HfZr3Co4Pt4In4 (space group P-43m, no. 215), spins tetrahedral / HSE06 (remark: doubtful) / relative energy vs. the run started with all spins parallel: 2.377 meV per Co atom